Calculated properties

bare W(110) surface, reaction HfI4 → HfI3* + I* at a full inhibitor layer of bis(dimethylamino)dimethylsilane (bound by SiMe2(NMe2)2 → SiC4H12N* + C2H6N*; 1.3 per nm²), less one molecule per cell,, supercell area of 1.48 nm²
functional: r2SCAN+rVV10
reacting Hf-I distance at the transition state: 4.15 Å
reacting I-W distance at the transition state: 3.58 Å